At the r2SCAN+U and HSE06 level, monoclinic FeCaSi₂O₆ (space group No. 15) shows a frequency of the highest polar LO mode of 1133 1/cm. According to r2SCAN+U+rVV10 and HSE06, NH4Fe(HCO2)Cl2 (space group C2/c) (remark: has imaginary modes) has a frequency of the highest polar LO mode of 3404 1/cm. At the DFT-r2SCAN level, monoclinic InGeF₇ (space group No. 4) shows a frequency of the highest polar LO mode of 724 1/cm. According to DFT-r2SCAN, monoclinic V₂CdCs₂O₆Cl₂ (space group No. 8) has a frequency of the highest polar LO mode of 1017 1/cm. At the DFT-r2SCAN level, monoclinic NaZnPO₄ (sodium zinc phosphate) (space group No. 14) shows a frequency of the highest polar LO mode of 1161 1/cm. According to DFT-r2SCAN, LaYS3 (space group P21/m) has a frequency of the highest polar LO mode of 349 1/cm. According to DFT-r2SCAN, tetragonal Ag₂SrBaTe₂F₂ (space group No. 99) has a frequency of the highest polar LO mode of 326 1/cm. According to PBEsol+U, rhombohedral Ni₄SrO₈ (space group No. 166) has a frequency of the highest polar LO mode of 658 1/cm. According to DFT-r2SCAN, SrGeO3 (space group P-1) has a frequency of the highest polar LO mode of 856 1/cm. According to r2SCAN+U and HSE06, triclinic CaCrC₂O₆ (space group No. 2) has a frequency of the highest polar LO mode of 1618 1/cm. At the r2SCAN+U and HSE06 level, cobalt orthoborate kotoite shows a frequency of the highest polar LO mode of 1396 1/cm. According to DFT-r2SCAN, Ca2CrN3 (space group P-1) has a frequency of the highest polar LO mode of 941 1/cm.